Simulation summary

Compound & Case & Functional & Remark & ¹⁷O QCC (C_Q) [MHz] \\
\hline
underdense amorphous InGaZnO4 of density 5.53 g/cm³ & O atom (bonded to 1 Ga and 2 Zn; 3.75 Å from the defect) at interstitial H (charge +1; as a hydroxyl; nearest metals Zn at 2.4 Å, Ga at 2.6 Å, Ga at 2.6 Å, In at 3.1 Å and Zn at 3.2 Å) & LAK on r2SCAN geometries & such values missed their lab check; a learned potential made the glass & -3.60 \\